Relaxed structures from a DFT study of the reaction SiCl4* → SiCl3* + Cl* on Si-terminated TaSi2(10-12) precovered with 7.9 Cl per nm²

They can include metastable forms and reference structures, such as a clean host or a free molecule. Learned potentials proposed many of the starting structures, and made any amorphous part.

A slab (Cl12Si60Ta27), relaxed in rev-vdW-DF2 with the first 45 atoms held:
99
Lattice="14.3049 0 0 -4.6427 10.6756 0 0 0 27.5" pbc="T T F"
Si 10.787 1.638 6
Si 6.519 2.264 6.038
Si -0.298 5.197 6
Si 9.74 5.822 6.038
Si 2.923 8.755 6
Si -1.344 9.381 6.038
Si 13.721 0.529 6.488
Si 2.636 4.087 6.488
Si 5.857 7.646 6.488
Ta 8.317 0.564 6.88
Si 4.068 1.101 6.86
Ta 11.538 4.123 6.88
Si 7.289 4.66 6.86
Ta 0.454 7.681 6.88
Si 10.509 8.218 6.86
Ta 0.257 3.004 7.31
Ta 3.478 6.563 7.31
Ta 6.698 10.121 7.31
Ta 1.67 0.107 7.74
Ta 4.891 3.665 7.74
Ta 8.112 7.224 7.74
Si 9.069 3.049 7.759
Si -2.015 6.607 7.759
Si 1.205 10.166 7.759
Si 12.182 1.921 8.132
Si 1.098 5.48 8.132
Si 4.319 9.038 8.132
Si 6.761 2.045 8.581
Si 2.493 2.671 8.62
Si 9.981 5.604 8.581
Si 5.714 6.229 8.62
Si -1.103 9.162 8.581
Si 8.935 9.788 8.62
Si 9.695 0.936 9.069
Si -1.389 4.494 9.069
Si 1.831 8.053 9.069
Si 0.042 1.508 9.442
Si 3.263 5.067 9.442
Si 6.483 8.625 9.442
Ta 4.291 0.971 9.461
Ta 7.512 4.53 9.461
Ta 10.733 8.088 9.461
Ta 10.536 3.411 9.891
Ta -0.548 6.97 9.891
Ta 2.672 10.528 9.891
Ta 11.936 0.506 10.288
Si 5.059 3.458 10.331
Ta 0.864 4.062 10.337
Si 8.301 7.019 10.338
Ta 4.091 7.637 10.282
Si -2.819 10.556 10.306
Si 8.131 2.327 10.677
Si 11.358 5.872 10.683
Si 0.314 9.438 10.692
Si 1.715 6.651 11.137
Si 9.135 9.55 11.13
Si 12.782 3.096 11.22
Si 4.954 10.23 11.156
Si 2.645 2.427 11.29
Si 5.912 6.035 11.315
Si 8.844 4.879 11.726
Si -2.179 8.433 11.693
Si 5.606 1.359 11.781
Ta 0.24 1.315 12.017
Ta 3.529 4.992 11.959
Ta 6.745 8.59 12.016
Si 10.253 1.882 12.084
Si -0.821 5.426 12.09
Si 2.536 9.008 12.131
Ta 3.278 0.164 12.403
Ta 6.537 3.767 12.506
Ta 9.794 7.313 12.471
Ta 7.883 0.832 12.741
Ta 0.135 7.927 12.773
Ta 11.085 4.534 12.865
Si 4.337 7.453 12.88
Si 1.237 4.541 12.974
Si 12.267 1.849 13.221
Si -3.694 9.748 13.218
Si 4.107 2.795 13.277
Si 7.38 6.398 13.276
Si 0.933 10.243 13.513
Si -2.025 6.873 13.638
Si 8.893 3.03 13.707
Si 4.932 9.754 13.72
Si 8.211 10.128 13.665
Si 2.178 6.653 13.894
Cl 0.818 2.682 14.13
Cl 9.753 5.889 14.674
Cl 12.191 3.38 14.888
Cl 6.355 3.97 14.881
Cl -2.305 10.275 14.862
Cl 6.679 0.553 15.072
Cl 6.802 6.939 15.227
Cl 3.713 2.546 15.322
Cl 9.163 2.755 15.774
Cl 4.954 9.569 15.805
Cl 8.364 10.28 15.766
Cl 2.662 6.284 15.896
